DFT-PBEsol gives the band of the Si-Si stretch of Si bonded to three Cl and Si (mixed with the symmetric Si-Cl stretch of Cl bonded to Si; one mode per cell) at the reacting site after the step SiHCl3(g) → SiCl3* + H* (at the two atoms of one dimer (bare Si and bare Si)) on clean, 2×1-reconstructed (001) face of silicon (supercell cross-section 2.4 nm²) (remark: the product may have lower forms) an average length of the stretching bonds of 2.341 Å.
rev-vdW-DF2 gives the band of the antisymmetric C-H stretch of CH2 bonded to C and N (2 modes per cell) at the reacting site after the step O-H* + Hf(NEtMe)4 → O-Hf(NEtMe)3* + HNEtMe on amorphous SiO₂ with a surface OH density of 4.1 nm⁻² (supercell cross-section 1.5 nm²) (remark: one small patch, and a learned potential made the glass; the product may have lower forms) an average length of the stretching bonds of 1.111 Å.